DFT results

| formula | space group | case | method | N(E) within ~0.4 eV of E_F [states/eV per atom] |
|---|---|---|---|---|
| ZrTiSeTe3 | Pm | Al substituting for Ti, 1 in 4 | LDA | 0.379 |
| dihafnium sulfide | P6_3/mmc, no. 194 | Pd substituting for Hf (Pd_Hf), 3.57% Pd-doped | PBEsol | 0.471 |